First-principles data

Task: estimate the PBEsol result for the band of the Si-H stretch of SiH bonded to three Si (2 modes per cell) at the reacting site before the step PH3(g) → PH2* + H* (at two bonded surface atoms (bare Si and bare Si)) on otherwise hydrogen-terminated Si(110) surface (computational cell 1.3 nm² in area).
Answer: mean internuclear distance r of the bonds taking part in the stretch 1.509 angstrom

Q: What does r2SCAN+rVV10 give for the band of the C-H stretch of CH3 bonded to N (the 3rd highest in wavenumber of 3 such; one mode per cell) at the reacting site after the step Hf(NEtMe)4 → Hf(NEtMe)3* + NEtMe* on bare β-Si3N4(0001) (1.5 nm² cell) (remark: the product may have lower forms)?
A: The mean internuclear distance r of the bonds taking part in the stretch is 1.133 angstrom and the Cartesian interatomic force constant along the bond is 20.4 eV/Å².

Task: estimate the rev-vdW-DF2 result for the band of the Si-O stretch of O bonded to Hf and Si (the higher in wavenumber of 2 such; one mode per cell) at the reacting site after the step O-H* + O-Hf(NEtMe)3* → (O)2Hf(NEtMe)2* + HNEtMe (earlier: Hf(NEtMe)4 binds at O-H and loses NEtMe as HNEtMe) on amorphous SiO2 with 4.1 OH per nm² (1.5 nm² cell) (remark: one small patch, and a learned potential made the glass; the product may have lower forms).
Answer: mean internuclear distance r of the bonds taking part in the stretch 1.621 angstrom

Task: estimate the PBEsol result for the band of the O-H stretch of OH bonded to Hf (one mode per cell) at the reacting site before the step O-H* + WF6 → O-WF5* + HF on hydroxyl-terminated monoclinic HfO2(-111) with 2.3 terminal and 2.3 bridged OH per nm² (computational cell 1.3 nm² in area).
Answer: mean internuclear distance r of the bonds taking part in the stretch 0.972 angstrom

Task: estimate the rev-vdW-DF2 result for the band of the O-H stretch of hydrogen-bonded OH bonded to two Al (the higher in wavenumber of 2 such; one mode per cell) at the reacting site after the step O-H* + Hf(OMe)4 → O-Hf(OMe)3* + MeOH on hydroxyl-terminated α-Al2O3(0001) (15.3 μ-OH/nm²) (computational cell 1.4 nm² in area) (remark: the product may have lower forms).
Answer: mean internuclear distance r of the bonds taking part in the stretch 0.990 angstrom